First-principles data

At the r²SCAN+rVV10+SOC level, Si substituting for Ga in Zr2Pt2GaAl (space group P-6m2) (1 in 6) shows a D(E) averaged from about 0.4 eV below to about 0.4 eV above E$_{F}$ of 0.603 states/eV per atom.

According to PBEsol, Al$_{2}$Pt$_{2}$Ba (space group P4/nmm) (remark: without LO-TO splitting) has a top zone-centre optical mode of 297 cm-1.

According to PET-MAD-S 1.6 (machine-learned potential), Re at the Ge position in A15 Mo$_{3}$Ge (1 in 8) has a substitution energy E$_{sub}$ of 0.81 eV.

At the PBEsol level, InGa4AsSb4 (space group Cm) shows an elastic Debye temperature θ$_{D}$ of 248.9 K.